crystal  symmetry  theory  result
La$_2$SnO  Cmcm  r2SCAN+rVV10  magnetization M 0.0 μB per atom
Y$_2$PS  R$\bar{3}$m  r²SCAN  modulus of rigidity 62 GPa; elastic modulus (E) 153 GPa